First-principles data

We ran HSE06 hybrid DFT on a neutral N vacancy (site 1 of 2) in K3CuC4N4 in R3c (24-atom cell, from the pure elements) and found that its defect formation enthalpy ΔHf is 5.63 eV.
When a neutral Al-on-Au antisite in Sr2AuAl in R3m, #160 (52-atom cell, from the pure elements) is calculated with r2SCAN+SOC (remark: doubtful: it includes the strain energy of another functional's geometry), the defect formation enthalpy ΔHf is 1.28 eV.